Simulation summary

| compound | symmetry | case | method | minimum Ar-Ru distance [Å] | minimum Ar-Al distance [Å] | Ar–vacancy distance (vacancy on the nearest ideal Al site) [Å] |
|---|---|---|---|---|---|---|
| Ru$_2$Al$_3$ | I4/mmm, no. 139 | Ar bound to the Al vacancy, symmetry-distinct Al site of lowest energy, 5 Ar–Ru and 9 Ar–Al contacts | r²SCAN | 2.63 | 2.72 | 0.17 |